[r2SCAN meta-GGA] CsNaMnCl4Br2 (space group No. 119): electron effective mass = 0.75 m_e
[r²SCAN+rVV10] C5H8F4N2O (space group No. 15) (remark: doubtful): electron effective mass = 2.80 m_e
[DFT-LDA] MgAgScSe3 (space group No. 8), using the MgAgGaSe3 cell parameters (remark: doubtful): electron effective mass = 1.79 m_e
[r2SCAN meta-GGA] La4Sc3InO12 (space group No. 2): electron effective mass = 1.97 m_e
[WC] AgCuAl2S4 (space group I-42m), +1.5% biaxial strain in the (001) plane: electron effective mass = 0.21 m_e
[SCAN+rVV10] Cd2Be2SeTe3 (space group P3m1): electron effective mass = 0.17 m_e
[AM05] RbIBr6 (space group No. 166) (remark: doubtful): electron effective mass = 0.15 m_e
[r2SCAN meta-GGA] CsY2TlTe4 (space group P-6m2): electron effective mass = 0.56 m_e
[MS1] Rb3BiAs6Se12 (space group P-3): electron effective mass = 0.39 m_e
[rVV10] C12H4F4Cl2Se2 (space group No. 2) (remark: doubtful): electron effective mass = 6.14 m_e
[r²SCAN+D3(BJ)] PbH3Br (space group Cmc21): electron effective mass = 0.37 m_e
[DFT (PBEsol)] PtN2 (space group Pa-3) (remark: doubtful): electron effective mass = 0.71 m_e
[DFT (PBEsol)] Mg2Pb3S3Se2 (space group No. 44), biaxial ε∥ = +2%, (001) plane: electron effective mass = 0.23 m_e
[DFT-LDA] C14H24Sn2 (space group No. 12) (remark: doubtful): electron effective mass = 1.84 m_e
[rev-vdW-DF2] Lu2CCl2 (space group R-3m), +1% uniaxial strain along [1-100] (remark: doubtful): electron effective mass = 0.45 m_e
[r2SCAN meta-GGA] LaTlSe2 (space group No. 166): electron effective mass = 1.25 m_e